Simulation summary

compound, system, theory, remark, dissociation energy D_0 [eV]
gas-phase dissociation GaHEt2⁻ → GaHEt + C2H5⁻, -, ωB97M-V//ωB97X-D3(BJ), not checked against measurements; the ion is at best metastable, 3.21
gas-phase dissociation Si(NMe2)2(OMe)⁺ → Si(NMe2)(OMe) + NMe2⁺, -, ωB97M-V//ωB97X-D3(BJ), "not checked against measurements; a ground state's spin is unsure; the ion is taken intact, though it has a lower isomer", 5.37
gas-phase dissociation GeHEt2⁺ → GeEt2 + H⁺, -, ωB97M-V//ωB97X-D3(BJ), not checked against measurements, 9.20
gas-phase dissociation AlMe2(CH2SiMe3)⁺ → AlMe2 + CH2SiMe3⁺ (rearranged), -, ωB97M-V//ωB97X-D3(BJ), not checked against measurements, 1.84
removal of one neutral fluorine atom from gaseous RuH2F⁻ to leave RuH2⁻, -, ωB97M-V//ωB97X-D3(BJ), not checked against measurements, 5.21
gas-phase Cl-loss channel [HCOCl]⁺ → [HCO]⁺ + Cl, -, ωB97M-V//ωB97X-D3(BJ), not checked against measurements, 0.42
gas-phase dissociation InMe2(NiPr2)⁺ → InMe2⁺ + NiPr2, -, ωB97M-V//ωB97X-D3(BJ), not checked against measurements, 1.88
gas-phase Br-loss channel [NCl2Br]⁺ → [NCl2]⁺ + Br, -, ωB97M-V//ωB97X-D3(BJ), not checked against measurements, 1.64
the gas-phase dissociation HfCp2F⁻ → HfCpF + Cp⁻, -, ωB97M-V//ωB97X-D3(BJ), not checked against measurements; spin-contaminated, 2.80
the gas-phase dissociation AlCl2(NiPr2)⁺ → AlCl2 + NiPr2⁺ (rearranged), -, ωB97M-V//ωB97X-D3(BJ), not checked against measurements, 1.28
gas-phase dissociation InMe(dmp)⁻ → InMe⁻ + dmp, dmp: 3-dimethylaminopropyl, ωB97M-V//ωB97X-D3(BJ), not checked against measurements, 2.30
gas-phase fragmentation of precursor ion YCl3(PH3)⁺ to product ion YCl3⁺ and neutral PH3, -, ωB97M-V//ωB97X-D3(BJ), not checked against measurements, 1.65
gas-phase dissociation TiMeCl⁺ → TiMe⁺ + Cl, -, ωB97M-V//ωB97X-D3(BJ), not checked against measurements, 3.88
gas-phase Cl-loss channel [SiCl2BrI]⁺ → [SiClBrI]⁺ + Cl, -, ωB97M-V//ωB97X-D3(BJ), not checked against measurements, 2.25
gas-phase dissociation SiH2(OEt)⁺ → SiH(OEt) + H⁺, -, ωB97M-V//ωB97X-D3(BJ), not checked against measurements, 8.85
gas-phase dissociation Hf(NMe2)2(OiPr)⁺ → Hf(NMe2)(OiPr) + NMe2⁺, -, ωB97M-V//ωB97X-D3(BJ), "not checked against measurements; a ground state's spin is unsure; the ion is taken intact, though it has a lower isomer", 7.08